Computed values

AgCu2SbO4 (C2/c) was studied in r2SCAN+rVV10, where its mass density equals 6.29 g/cm3, its formation energy with respect to competing phases equals 151 meV per atom, its E_coh equals 4.05 eV per atom and its D(EF) equals 0.06 per eV per atom.
Within r2SCAN+rVV10, Al₃Si₄Sb₃ (Pca2₁) is found to have a V/N of 25 A^3/atom.
Within r2SCAN+rVV10, Ta2MnCo3 (P63/mmc) is found to have a total magnetic moment per atom of 0.0 μ_B/atom.
Within DFT-r2SCAN, Fe₄Rh₃Ir₉ (Pm3̄n) is found to have an E_form of -0.1 eV per atom.
Within DFT-r2SCAN, Ti₁₀NbW₂MoN₁₄ (P1) is found to have a mass density of 7.51 g/cm3 and a formation energy with respect to competing phases of 95 meV per atom.
Within r2SCAN+rVV10, Co₅Al₂Te₃ (P3m1) is found to have an E_form of -0.1 eV per atom.
Within DFT-r2SCAN, Ba₄IrO₇ (C2) is found to have a mass density of 6.89 g/cm3, a formation energy with respect to competing phases of -34 meV per atom and an E_coh of 5.28 eV per atom.
Ti₄MnInGaAl (Pmmm) was studied in DFT-r2SCAN, where its incompressibility equals 104 GPa.
TiTaFe₄SnGe (P4/mmm) was studied in DFT-r2SCAN, where its E_form equals -0.1 eV per atom.
Within DFT-r2SCAN, a (112̄0) slab of D019 Fe₃Ge (P6₃/mmc) is found to have a γ_surf of 1.8 J m-2.
Li₄HfF₈ (Pnma) was studied in DFT-HSE06, where its calculated smallest direct gap equals 9.40 eV and its calculated band gap with SOC equals 9.40 eV.
ZrMo₃B₂C₂ (Amm2) was studied in DFT-r2SCAN, where its E_form equals -0.5 eV per atom.
LiMn₄Ru₂Pt₄Cu (P4/mmm) was studied in DFT-r2SCAN, where its E_form equals -0.3 eV per atom.
Within DFT-r2SCAN, CaZnUO₅ (Pca2₁) is found to have a total magnetic moment per atom of 0.0 μ_B/atom.
Within r2SCAN+rVV10, MnV5Te6 (P-31m) (remark: the magnetic order is undecided) is found to have a maximum magnetic moment on an individual atom of 4.38 Bohr magnetons, a magnetization of 0.08 T and a magnetic energy difference ΔE = E_other − EFM (lowest-energy other order) of -132 meV per magnetic atom.
FeScO₃ (Pnma) was studied in DFT-r2SCAN, where its E_form equals -2.7 eV per atom.
Within DFT-r2SCAN, Ba3Sn3N4 (P1) is found to have a mass density of 5.37 g/cm3, a formation energy with respect to competing phases of 40 meV per atom, an E_coh of 4.09 eV per atom and a D(EF) of 0.21 per eV per atom.
Ag₄WTe₄ (P1̄) was studied in r2SCAN+rVV10, where its mass density equals 8.70 g/cm3, its formation energy with respect to competing phases equals 43 meV per atom, its E_coh equals 3.50 eV per atom and its D(EF) equals 0.03 per eV per atom.
The (103) surface of Mn5BeB2 (I4/mcm) was studied in DFT-r2SCAN, where its γ_surf equals 2.4 J m-2.
Within DFT-r2SCAN, Cu₁₅O₁₂(AsO₄)₂ (P1̄) is found to have a mass density of 6.14 g/cm3, a formation energy with respect to competing phases of 90 meV per atom, an E_coh of 4.06 eV per atom and a D(EF) of 0.22 per eV per atom.
Within r2SCAN+rVV10, Cd₂AsSe₄F (Pnnm) is found to have a total magnetic moment per atom of 0.0 μ_B/atom.
Sc₃RhB₂ (Pmmm) was studied in DFT-r2SCAN, where its E_form equals -0.8 eV per atom.
A (011̄2) slab of MnCo₂Al₄ (R3̄m) was studied in DFT-r2SCAN, where its electron work function equals 4.2 eV.
Within r2SCAN+rVV10, GeSi₂Se₆ (Fdd2) is found to have an E_form of -0.4 eV per atom.